DFT results

compound	symmetry	method	result	experiment
orthorhombic lithium magnesium nitride	-	r²SCAN	density 2.43 g/cm³; energy above competing phases -63 meV/atom; cohesive energy 3.47 eV/atom	LiMgN (antifluorite type): density = 2.41 g/cm³
Lu3YO6	P21/m	r2SCAN+rVV10	density 9.81 g/cm³; energy above competing phases 77 meV/atom; cohesive energy 7.36 eV/atom	-
zinc metavanadate	P$\bar{1}$	r²SCAN	density 2.00 g/cm³; cohesive energy 5.40 eV/atom	ZnV2O6 (C2): density = 4350 kg/m³
SrGeV$_{2}$O$_{8}$	C2/m	r²SCAN	density 3.93 g/cm³; energy above competing phases 5 meV/atom; cohesive energy 5.72 eV/atom	-
B1 lanthanum bismuthide	-	GGA-PBE	density 7.82 g/cm³; energy above competing phases -199 meV/atom; cohesive energy 4.45 eV/atom; states at Fermi level 0.13 per eV per atom	-
Ba$_{4}$O(IO$_{6}$)(OH)	Amm2	r2SCAN+rVV10	density 5.83 g/cm³; energy above competing phases 56 meV/atom; cohesive energy 4.70 eV/atom	-
Ba$_{9}$Dy$_{4}$Ga$_{2}$O$_{18}$	P$\bar{3}$c1	HSE06	density 7.01 g/cm³; energy above competing phases 45 meV/atom	-
lithium calcium germanate	I$\bar{4}$2m	r²SCAN	density 3.66 g/cm³; energy above competing phases -15 meV/atom; cohesive energy 5.01 eV/atom	-
chromium(II) fluoride	Pbca	r2SCAN+U+rVV10	density 4.13 g/cm³; energy above competing phases 18 meV/atom	CrF2 (monoclinic, P21/c): density = 3.79 g/cm³
LiCrVF$_{6}$	P4$_{2}$nm	r²SCAN	density 3.74 g/cm³; energy above competing phases -8 meV/atom; cohesive energy 4.80 eV/atom	-
Si2O3Cl2	P321	optB86b-vdW	density 1.81 g/cm³; energy above competing phases 40 meV/atom	-
Li$_{2}$FeBr$_{4}$	Cmmm	r²SCAN	density 3.99 g/cm³; energy above competing phases 7 meV/atom; cohesive energy 3.17 eV/atom	-
1T-TiSeS	P3m1	r2SCAN+rVV10	density 4.25 g/cm³; energy above competing phases -4 meV/atom; cohesive energy 4.98 eV/atom; states at Fermi level 0.11 per eV per atom	-
Hf$_{5}$Sn$_{2}$Se$_{12}$	C2/m	r2SCAN+rVV10	density 6.19 g/cm³; energy above competing phases 73 meV/atom; cohesive energy 5.08 eV/atom	-
manganese aluminum germanide	P4/nmm	GGA-PBE	density 6.44 g/cm³; energy above competing phases 48 meV/atom; cohesive energy 3.83 eV/atom	density = 5.65 g/cm³ (tetragonal)
AlB2-type vanadium diboride	P6/mmm	r²SCAN	density 5.18 g/cm³; cohesive energy 6.46 eV/atom; states at Fermi level 0.394 per eV per atom	density = 5.05 g/cm³, cohesive energy = 6.43 eV per atom (hexagonal, atomization energy from thermochemical data at 298 K)